Relaxed structures from a DFT study of Zn substituting for Ru at the Σ3 (111)[1-10] symmetric tilt grain boundary in CsCl-type RuAl

They can include metastable forms and reference structures, such as a clean host or a free molecule. Learned potentials proposed many of the starting structures, and made any amorphous part.

A periodic cell (56 Al, 55 Ru and 1 Zn atoms), relaxed in r2SCAN with the first 20 atoms held:
112
Lattice="8.4373 0 0 4.2186 7.3069 0 0 0 24.9677" pbc="T T T"
Al 4.219 1.218 0
Al 8.437 1.218 0
Al 6.328 4.871 0
Al 10.547 4.871 0
Ru 2.109 0 1.16
Ru 6.328 0 1.16
Ru 4.219 3.653 1.16
Ru 8.437 3.653 1.16
Al 2.109 2.436 1.958
Al 6.328 2.436 1.958
Al 4.219 6.089 1.958
Al 8.437 6.089 1.958
Al 2.109 2.436 23.01
Al 6.328 2.436 23.01
Al 4.219 6.089 23.01
Al 8.437 6.089 23.01
Ru 2.109 0 23.808
Ru 6.328 0 23.808
Ru 4.219 3.653 23.808
Ru 8.437 3.653 23.808
Ru 4.22 1.217 2.614
Ru 8.436 1.217 2.613
Ru 6.328 4.87 2.614
Ru 10.546 4.87 2.611
Al 6.328 7.305 3.745
Al 4.219 3.652 3.751
Al 8.437 3.651 3.751
Al 10.547 7.305 3.751
Ru 2.11 2.433 4.487
Ru 6.328 2.435 4.489
Ru 4.22 6.089 4.487
Ru 8.437 6.088 4.487
Al 4.222 1.219 5.357
Al 8.434 1.219 5.357
Al 6.328 4.867 5.357
Al 10.547 4.87 5.355
Ru 2.109 0 6.232
Ru 4.213 3.658 6.239
Ru 8.444 3.658 6.24
Ru 10.547 7.299 6.239
Al 2.11 2.432 7.119
Al 6.328 2.437 7.106
Al 4.223 6.092 7.119
Al 8.433 6.093 7.119
Ru 4.213 1.216 7.981
Ru 8.443 1.216 7.982
Ru 6.328 4.879 7.982
Ru 10.547 4.873 7.988
Al 2.109 0.002 8.721
Al 6.328 0.004 8.735
Al 4.22 3.655 8.735
Al 8.437 3.655 8.736
Ru 6.328 2.438 9.797
Ru 2.11 2.41 9.884
Ru 4.242 6.103 9.886
Ru 8.414 6.105 9.885
Al 4.275 1.251 10.485
Al 8.383 1.251 10.485
Al 6.329 4.81 10.485
Al 10.546 4.872 10.531
Zn 2.11 0.003 11.237
Ru 4.212 3.66 11.343
Ru 8.445 3.659 11.345
Ru 10.548 7.299 11.342
Al 6.328 2.438 12.445
Al 2.109 2.358 12.516
Al 4.291 6.134 12.521
Al 8.367 6.134 12.52
Ru 2.11 0.004 13.693
Ru 6.327 0.005 13.654
Ru 4.22 3.652 13.655
Ru 8.434 3.652 13.657
Al 4.211 1.212 14.436
Al 8.446 1.212 14.435
Al 6.327 4.884 14.435
Al 10.546 4.874 14.456
Ru 6.328 2.438 15.088
Ru 2.109 2.459 15.129
Ru 4.199 6.078 15.133
Ru 8.455 6.078 15.133
Al 2.109 0.001 16.226
Al 6.328 0.002 16.243
Al 4.219 3.655 16.245
Al 8.437 3.654 16.245
Ru 4.219 1.22 16.979
Ru 8.436 1.22 16.979
Ru 6.328 4.871 16.98
Ru 10.547 4.872 17
Al 6.327 2.436 17.845
Al 2.109 2.434 17.851
Al 4.221 6.091 17.851
Al 8.435 6.091 17.852
Ru 2.11 0 18.725
Ru 6.328 0.001 18.732
Ru 4.219 3.653 18.732
Ru 8.436 3.652 18.733
Al 4.218 1.216 19.609
Al 8.438 1.216 19.609
Al 6.328 4.872 19.61
Al 10.546 4.87 19.615
Ru 2.109 2.434 20.479
Ru 6.328 2.434 20.478
Ru 4.218 6.087 20.479
Ru 8.437 6.088 20.48
Al 4.218 3.651 21.22
Al 8.437 3.652 21.22
Al 6.327 7.305 21.218
Al 10.546 7.305 21.22
Ru 4.219 1.217 22.352
Ru 8.437 1.217 22.352
Ru 6.328 4.871 22.352
Ru 10.547 4.87 22.354

A periodic cell (56 Al, 55 Ru and 1 Zn atoms), relaxed in r2SCAN with the first 20 atoms held:
112
Lattice="8.4373 0 0 4.2186 7.3069 0 0 0 24.9677" pbc="T T T"
Al 4.219 1.218 0
Al 8.437 1.218 0
Al 6.328 4.871 0
Al 10.547 4.871 0
Ru 2.109 0 1.16
Ru 6.328 0 1.16
Ru 4.219 3.653 1.16
Ru 8.437 3.653 1.16
Al 2.109 2.436 1.958
Al 6.328 2.436 1.958
Al 4.219 6.089 1.958
Al 8.437 6.089 1.958
Al 2.109 2.436 23.01
Al 6.328 2.436 23.01
Al 4.219 6.089 23.01
Al 8.437 6.089 23.01
Ru 2.109 0 23.808
Ru 6.328 0 23.808
Ru 4.219 3.653 23.808
Ru 8.437 3.653 23.808
Ru 4.222 1.215 2.606
Ru 8.434 1.215 2.606
Ru 6.328 4.871 2.613
Ru 10.546 4.875 2.606
Al 4.224 3.656 3.751
Al 8.432 3.655 3.751
Al 6.328 7.3 3.751
Al 10.547 7.306 3.76
Ru 2.11 2.435 4.453
Ru 6.328 2.426 4.494
Ru 4.211 6.093 4.494
Ru 8.445 6.093 4.493
Al 6.328 4.871 5.334
Al 4.218 1.218 5.37
Al 8.439 1.218 5.369
Al 10.547 4.87 5.37
Ru 4.221 3.655 6.24
Ru 8.435 3.655 6.239
Ru 6.329 7.305 6.24
Ru 6.328 0 6.263
Al 2.11 2.437 6.965
Al 6.328 2.415 7.123
Al 4.2 6.101 7.122
Al 8.456 6.101 7.122
Ru 6.328 4.873 7.938
Ru 4.165 1.25 8.048
Ru 8.491 1.251 8.046
Ru 10.547 4.812 8.046
Al 4.311 3.709 8.724
Al 8.346 3.709 8.723
Al 6.328 7.203 8.724
Al 6.328 0.002 8.777
Zn 2.11 2.437 9.683
Ru 6.329 2.444 9.822
Ru 4.225 6.087 9.82
Ru 8.432 6.087 9.821
Al 6.329 4.873 10.525
Al 4.274 1.187 10.6
Al 8.383 1.186 10.599
Al 10.548 4.934 10.598
Ru 2.111 0.077 11.307
Ru 4.156 3.618 11.307
Ru 8.504 3.616 11.305
Ru 6.329 0.001 11.404
Al 6.329 2.458 12.447
Al 4.235 6.084 12.445
Al 8.421 6.083 12.446
Al 2.111 2.44 12.514
Ru 4.232 3.664 13.65
Ru 8.424 3.663 13.648
Ru 6.328 0.001 13.716
Ru 6.328 7.293 13.651
Al 4.196 1.233 14.452
Al 8.459 1.233 14.452
Al 10.546 4.847 14.451
Al 6.328 4.872 14.452
Ru 2.109 2.437 15.143
Ru 6.327 2.418 15.095
Ru 4.202 6.101 15.093
Ru 8.453 6.101 15.095
Al 2.109 0.002 16.235
Al 4.218 3.656 16.234
Al 8.437 3.656 16.233
Al 6.328 0.003 16.274
Ru 4.219 1.22 16.987
Ru 8.438 1.22 16.987
Ru 6.328 4.873 16.972
Ru 10.547 4.874 16.986
Al 6.328 2.439 17.849
Al 4.22 6.09 17.849
Al 8.436 6.089 17.849
Al 2.109 2.438 17.856
Ru 2.109 0 18.728
Ru 6.328 0 18.741
Ru 4.22 3.655 18.727
Ru 8.436 3.655 18.727
Al 4.217 1.218 19.614
Al 8.438 1.218 19.613
Al 6.328 4.871 19.607
Al 10.547 4.869 19.613
Ru 2.109 2.435 20.482
Ru 6.328 2.435 20.48
Ru 4.219 6.088 20.48
Ru 8.437 6.088 20.48
Al 4.219 3.652 21.218
Al 8.437 3.653 21.218
Al 6.328 7.306 21.218
Al 10.547 7.306 21.224
Ru 4.219 1.217 22.354
Ru 8.437 1.217 22.354
Ru 6.328 4.871 22.354
Ru 10.547 4.871 22.354

A slab (56 Al, 55 Ru and 1 Zn atoms, net moment 6.3 μB), relaxed in r2SCAN with the first 20 atoms held:
112
Lattice="8.4373 0 0 4.2186 7.3069 0 0 0 36.33" pbc="T T F"
Al 2.105 2.441 15.773
Al 6.323 2.441 15.773
Al 4.214 6.095 15.773
Al 8.433 6.095 15.773
Ru 2.105 0.006 16.574
Ru 6.323 0.006 16.574
Ru 4.214 3.659 16.574
Ru 8.433 3.659 16.574
Al 4.214 1.224 17.731
Al 8.433 1.224 17.731
Al 6.323 4.877 17.731
Al 10.542 4.877 17.731
Ru 2.105 0.006 18.892
Ru 6.323 0.006 18.892
Ru 4.214 3.659 18.892
Ru 8.433 3.659 18.892
Al 2.105 2.441 19.678
Al 6.323 2.441 19.678
Al 4.214 6.095 19.678
Al 8.433 6.095 19.678
Zn 2.105 0.003 6.483
Ru 4.117 3.573 6.478
Ru 8.408 3.786 6.479
Ru 10.663 7.277 6.479
Al 4.306 1.15 7.235
Al 8.453 1.342 7.235
Al 6.211 4.831 7.234
Al 10.543 4.88 7.254
Ru 2.171 2.446 7.891
Ru 8.4 6.037 7.889
Ru 4.18 6.153 7.89
Ru 6.324 2.439 7.96
Al 2.105 0.008 9.035
Al 6.299 0.013 8.966
Al 8.436 3.635 8.967
Al 4.235 3.677 8.966
Ru 4.202 1.219 9.754
Ru 8.443 1.216 9.754
Ru 6.325 4.891 9.753
Ru 10.542 4.877 9.784
Al 2.104 2.438 10.614
Al 6.323 2.442 10.611
Al 4.218 6.097 10.613
Al 8.43 6.098 10.613
Ru 2.105 0.006 11.511
Ru 6.322 0.003 11.479
Ru 4.212 3.663 11.479
Ru 8.436 3.659 11.479
Al 4.217 1.226 12.379
Al 8.43 1.226 12.379
Al 6.323 4.873 12.379
Al 10.542 4.877 12.393
Ru 2.106 2.44 13.242
Ru 6.323 2.442 13.236
Ru 4.215 6.097 13.241
Ru 8.43 6.095 13.241
Al 2.104 0.006 13.994
Al 6.323 0.005 13.977
Al 4.214 3.66 13.977
Al 8.434 3.659 13.977
Ru 4.216 1.226 15.11
Ru 8.43 1.225 15.11
Ru 6.324 4.875 15.111
Ru 10.542 4.877 15.114
Ru 4.214 1.224 20.355
Ru 8.432 1.224 20.354
Ru 6.324 4.877 20.354
Ru 10.542 4.877 20.355
Al 2.105 0.005 21.483
Al 6.323 0.005 21.484
Al 4.214 3.659 21.484
Al 8.433 3.659 21.484
Ru 2.105 2.441 22.214
Ru 6.323 2.441 22.214
Ru 4.214 6.095 22.214
Ru 8.433 6.095 22.214
Al 4.214 1.224 23.08
Al 8.433 1.224 23.08
Al 6.323 4.877 23.08
Al 10.542 4.877 23.08
Ru 2.105 0.006 23.98
Ru 6.323 0.006 23.98
Ru 4.214 3.659 23.981
Ru 8.433 3.659 23.981
Al 2.105 2.441 24.809
Al 6.323 2.441 24.809
Al 4.214 6.094 24.809
Al 8.433 6.094 24.809
Ru 4.214 1.222 25.696
Ru 8.433 1.222 25.696
Ru 6.323 4.876 25.696
Ru 10.542 4.876 25.696
Al 2.105 0.004 26.571
Al 6.323 0.004 26.571
Al 4.214 3.658 26.571
Al 8.433 3.658 26.571
Ru 2.105 2.439 27.387
Ru 6.323 2.439 27.387
Ru 4.214 6.093 27.387
Ru 8.433 6.093 27.387
Al 4.214 1.222 28.251
Al 8.433 1.222 28.251
Al 6.323 4.876 28.251
Al 10.542 4.876 28.25
Ru 2.105 0.004 29.178
Ru 6.323 0.004 29.178
Ru 4.214 3.658 29.178
Ru 8.433 3.658 29.178
Al 2.105 2.438 29.837
Al 6.323 2.438 29.837
Al 4.214 6.092 29.837
Al 8.433 6.092 29.837

A slab (56 Al, 55 Ru and 1 Zn atoms, net moment 7.3 μB), relaxed in r2SCAN with the first 20 atoms held:
112
Lattice="8.4373 0 0 4.2186 7.3069 0 0 0 36.33" pbc="T T F"
Al 2.105 2.441 15.773
Al 6.323 2.441 15.773
Al 4.214 6.095 15.773
Al 8.433 6.095 15.773
Ru 2.105 0.006 16.574
Ru 6.323 0.006 16.574
Ru 4.214 3.659 16.574
Ru 8.433 3.659 16.574
Al 4.214 1.224 17.731
Al 8.433 1.224 17.731
Al 6.323 4.877 17.731
Al 10.542 4.877 17.731
Ru 2.105 0.006 18.892
Ru 6.323 0.006 18.892
Ru 4.214 3.659 18.892
Ru 8.433 3.659 18.892
Al 2.105 2.441 19.678
Al 6.323 2.441 19.678
Al 4.214 6.095 19.678
Al 8.433 6.095 19.678
Ru 6.324 0.14 6.534
Ru 4.234 3.607 6.578
Ru 8.411 3.603 6.577
Al 4.059 1.113 7.21
Al 8.589 1.111 7.209
Al 6.324 5.001 7.234
Al 10.54 4.955 7.157
Ru 6.324 2.425 7.829
Ru 2.105 2.55 7.924
Ru 4.174 6.047 7.967
Ru 8.471 6.049 7.969
Al 2.104 0.007 8.87
Al 6.323 0.009 8.999
Al 4.239 3.655 9.028
Al 8.408 3.656 9.027
Ru 4.196 1.214 9.743
Ru 8.45 1.214 9.742
Ru 6.323 4.897 9.767
Ru 10.542 4.873 9.787
Al 2.104 2.439 10.621
Al 6.323 2.437 10.602
Al 4.212 6.097 10.629
Al 8.434 6.097 10.63
Ru 2.104 0.006 11.454
Ru 6.323 0.008 11.489
Ru 4.216 3.656 11.498
Ru 8.431 3.656 11.498
Al 4.209 1.219 12.374
Al 8.437 1.219 12.374
Al 6.323 4.883 12.385
Al 10.542 4.878 12.386
Ru 2.104 2.441 13.242
Ru 6.323 2.44 13.233
Ru 4.214 6.095 13.244
Ru 8.432 6.095 13.244
Al 2.104 0.006 13.965
Al 6.323 0.008 13.983
Al 4.216 3.657 13.987
Al 8.431 3.657 13.987
Ru 4.213 1.224 15.111
Ru 8.433 1.224 15.111
Ru 6.323 4.879 15.113
Ru 10.542 4.877 15.113
Ru 4.213 1.223 20.354
Ru 8.434 1.223 20.354
Ru 6.324 4.879 20.354
Ru 10.542 4.877 20.359
Al 2.105 0.005 21.485
Al 6.323 0.004 21.482
Al 4.214 3.658 21.482
Al 8.433 3.659 21.482
Ru 2.105 2.441 22.216
Ru 6.323 2.441 22.21
Ru 4.213 6.094 22.216
Ru 8.433 6.094 22.217
Al 4.215 1.224 23.073
Al 8.432 1.224 23.073
Al 6.323 4.876 23.072
Al 10.542 4.876 23.09
Ru 2.105 0.006 23.984
Ru 6.323 0.005 23.98
Ru 4.214 3.659 23.98
Ru 8.433 3.659 23.98
Al 2.105 2.448 24.819
Al 6.323 2.44 24.804
Al 4.208 6.091 24.819
Al 8.439 6.091 24.819
Ru 4.213 1.222 25.679
Ru 8.434 1.222 25.679
Ru 6.323 4.876 25.678
Ru 10.542 4.875 25.711
Al 2.105 0.004 26.564
Al 6.323 0.003 26.563
Al 4.213 3.659 26.564
Al 8.434 3.659 26.564
Ru 2.105 2.433 27.409
Ru 6.323 2.44 27.374
Ru 4.22 6.096 27.408
Ru 8.427 6.096 27.408
Al 4.219 1.225 28.237
Al 8.427 1.225 28.237
Al 6.323 4.87 28.234
Al 10.542 4.875 28.284
Ru 2.105 0.003 29.189
Ru 6.323 0.02 29.153
Ru 4.229 3.65 29.154
Ru 8.418 3.65 29.154
Al 6.323 2.437 29.859
Al 2.105 2.46 29.87
Al 4.195 6.083 29.87
Al 8.452 6.083 29.87
Zn 2.105 0.012 31.533

A slab (56 Al, 55 Ru and 1 Zn atoms, net moment 7.4 μB), relaxed in r2SCAN with the first 20 atoms held:
112
Lattice="8.4373 0 0 4.2186 7.3069 0 0 0 36.33" pbc="T T F"
Al 2.105 2.441 15.773
Al 6.323 2.441 15.773
Al 4.214 6.095 15.773
Al 8.433 6.095 15.773
Ru 2.105 0.006 16.574
Ru 6.323 0.006 16.574
Ru 4.214 3.659 16.574
Ru 8.433 3.659 16.574
Al 4.214 1.224 17.731
Al 8.433 1.224 17.731
Al 6.323 4.877 17.731
Al 10.542 4.877 17.731
Ru 2.105 0.006 18.892
Ru 6.323 0.006 18.892
Ru 4.214 3.659 18.892
Ru 8.433 3.659 18.892
Al 2.105 2.441 19.678
Al 6.323 2.441 19.678
Al 4.214 6.095 19.678
Al 8.433 6.095 19.678
Ru 6.318 0.14 6.534
Ru 4.238 3.598 6.575
Ru 8.412 3.612 6.58
Al 4.053 1.109 7.207
Al 8.584 1.115 7.212
Al 6.319 5.003 7.234
Al 10.55 4.954 7.157
Ru 6.321 2.426 7.829
Ru 2.103 2.55 7.925
Ru 8.474 6.044 7.965
Ru 4.176 6.052 7.972
Al 2.105 0.007 8.871
Al 6.324 0.009 8.999
Al 4.238 3.657 9.026
Al 8.407 3.653 9.03
Ru 4.196 1.214 9.741
Ru 8.45 1.214 9.745
Ru 6.324 4.897 9.767
Ru 10.541 4.874 9.787
Al 2.105 2.439 10.621
Al 6.323 2.437 10.602
Al 4.212 6.097 10.63
Al 8.434 6.098 10.629
Ru 2.105 0.006 11.454
Ru 6.323 0.008 11.489
Ru 4.216 3.656 11.497
Ru 8.431 3.656 11.498
Al 4.209 1.219 12.373
Al 8.437 1.219 12.375
Al 6.323 4.883 12.385
Al 10.542 4.878 12.386
Ru 2.105 2.441 13.242
Ru 6.323 2.44 13.232
Ru 4.214 6.096 13.244
Ru 8.433 6.096 13.244
Al 2.105 0.006 13.965
Al 6.323 0.008 13.982
Al 4.216 3.657 13.986
Al 8.431 3.657 13.987
Ru 4.213 1.224 15.111
Ru 8.433 1.224 15.111
Ru 6.324 4.879 15.113
Ru 10.542 4.877 15.113
Ru 4.214 1.223 20.353
Ru 8.433 1.223 20.355
Ru 6.323 4.878 20.356
Ru 10.543 4.878 20.356
Al 2.103 0.005 21.486
Al 6.325 0.005 21.486
Al 4.214 3.659 21.485
Al 8.433 3.659 21.477
Ru 2.103 2.442 22.214
Ru 6.326 2.442 22.214
Ru 4.214 6.094 22.215
Ru 8.433 6.092 22.214
Al 4.214 1.224 23.047
Al 8.433 1.221 23.082
Al 6.322 4.878 23.083
Al 10.543 4.878 23.083
Ru 2.106 0.007 23.989
Ru 6.322 0.007 23.988
Ru 4.214 3.657 23.987
Ru 8.433 3.658 23.972
Al 2.095 2.447 24.816
Al 6.333 2.447 24.816
Al 4.214 6.094 24.81
Al 8.433 6.082 24.817
Ru 4.214 1.222 25.625
Ru 8.433 1.219 25.696
Ru 6.321 4.877 25.697
Ru 10.545 4.877 25.697
Al 8.433 3.658 26.544
Al 2.108 0.006 26.585
Al 6.32 0.006 26.585
Al 4.214 3.654 26.583
Ru 2.099 2.443 27.403
Ru 6.329 2.443 27.403
Ru 4.214 6.094 27.395
Ru 8.433 6.086 27.402
Al 4.214 1.221 28.085
Al 8.433 1.199 28.271
Al 6.303 4.888 28.27
Al 10.562 4.888 28.27
Ru 8.433 3.658 29.112
Ru 2.132 0.021 29.215
Ru 6.296 0.021 29.215
Ru 4.214 3.624 29.213
Al 2.065 2.462 29.908
Al 6.363 2.462 29.908
Al 8.433 6.048 29.907
Al 4.214 6.092 29.86
Zn 4.214 1.221 30.617

A slab (56 Al and 56 Ru atoms, net moment 8.9 μB), relaxed in r2SCAN with the first 20 atoms held:
112
Lattice="8.4373 0 0 4.2186 7.3069 0 0 0 36.33" pbc="T T F"
Al 2.105 2.441 15.773
Al 6.323 2.441 15.773
Al 4.214 6.095 15.773
Al 8.433 6.095 15.773
Ru 2.105 0.006 16.574
Ru 6.323 0.006 16.574
Ru 4.214 3.659 16.574
Ru 8.433 3.659 16.574
Al 4.214 1.224 17.731
Al 8.433 1.224 17.731
Al 6.323 4.877 17.731
Al 10.542 4.877 17.731
Ru 2.105 0.006 18.892
Ru 6.323 0.006 18.892
Ru 4.214 3.659 18.892
Ru 8.433 3.659 18.892
Al 2.105 2.441 19.678
Al 6.323 2.441 19.678
Al 4.214 6.095 19.678
Al 8.433 6.095 19.678
Ru 2.106 0.004 6.54
Ru 4.099 3.537 6.476
Ru 8.385 3.816 6.477
Ru 10.705 7.27 6.477
Al 4.336 1.123 7.214
Al 8.459 1.375 7.215
Al 6.176 4.823 7.215
Al 10.541 4.874 7.245
Ru 2.201 2.423 7.898
Ru 8.368 6.021 7.897
Ru 4.179 6.187 7.898
Ru 6.324 2.442 7.971
Al 2.104 0.007 9
Al 6.285 0.012 8.968
Al 8.448 3.625 8.967
Al 4.237 3.691 8.967
Ru 4.207 1.227 9.765
Ru 8.434 1.217 9.766
Ru 6.329 4.882 9.765
Ru 10.542 4.878 9.764
Al 2.103 2.443 10.616
Al 6.323 2.442 10.62
Al 4.215 6.093 10.616
Al 8.434 6.097 10.615
Ru 2.105 0.006 11.492
Ru 6.322 0.004 11.48
Ru 4.212 3.662 11.48
Ru 8.435 3.66 11.48
Al 4.216 1.225 12.384
Al 8.431 1.226 12.384
Al 6.323 4.875 12.384
Al 10.542 4.878 12.386
Ru 2.106 2.441 13.242
Ru 6.324 2.442 13.241
Ru 4.214 6.097 13.242
Ru 8.431 6.094 13.241
Al 2.105 0.006 13.985
Al 6.322 0.006 13.978
Al 4.214 3.661 13.978
Al 8.434 3.659 13.978
Ru 4.214 1.225 15.11
Ru 8.432 1.224 15.11
Ru 6.324 4.877 15.11
Ru 10.542 4.878 15.111
Ru 4.214 1.224 20.355
Ru 8.433 1.224 20.354
Ru 6.323 4.877 20.354
Ru 10.542 4.877 20.355
Al 2.105 0.005 21.483
Al 6.323 0.005 21.484
Al 4.214 3.659 21.484
Al 8.433 3.659 21.484
Ru 2.105 2.441 22.214
Ru 6.323 2.441 22.214
Ru 4.214 6.095 22.214
Ru 8.433 6.095 22.214
Al 4.214 1.223 23.08
Al 8.433 1.223 23.08
Al 6.323 4.877 23.08
Al 10.542 4.877 23.08
Ru 2.105 0.006 23.98
Ru 6.323 0.006 23.98
Ru 4.214 3.659 23.98
Ru 8.433 3.659 23.98
Al 2.105 2.441 24.809
Al 6.323 2.441 24.809
Al 4.214 6.094 24.809
Al 8.433 6.094 24.809
Ru 4.214 1.222 25.696
Ru 8.433 1.222 25.696
Ru 6.323 4.876 25.696
Ru 10.542 4.876 25.696
Al 2.105 0.004 26.571
Al 6.323 0.004 26.571
Al 4.214 3.658 26.571
Al 8.433 3.658 26.571
Ru 2.105 2.439 27.387
Ru 6.323 2.439 27.387
Ru 4.214 6.093 27.387
Ru 8.433 6.093 27.387
Al 4.214 1.222 28.25
Al 8.433 1.222 28.25
Al 6.323 4.875 28.25
Al 10.542 4.876 28.25
Ru 2.105 0.004 29.177
Ru 6.323 0.004 29.177
Ru 4.214 3.658 29.177
Ru 8.433 3.658 29.177
Al 2.105 2.438 29.837
Al 6.323 2.438 29.837
Al 4.214 6.091 29.837
Al 8.433 6.091 29.837
